Calculated properties

Within LDA on r2SCAN+rVV10 geometries, a free-standing (010) film of 6 cation layers cut from polar orthorhombic (Pca21) HfO2 (polar axis c, 2×1 cell, bare, doped with 2 Gd for Hf and 1 O vacancy per 53 Å² cell, dopants in the second cation layer at the face with the higher vacuum level before doping) (remark: the same calculation in r2SCAN+rVV10 missed its lab check; includes the doped film's leaving its phase with the dopants in the middle) is found to have an energy of segregation from the middle of the film (negative if exothermic) of 0.186 eV per Gd.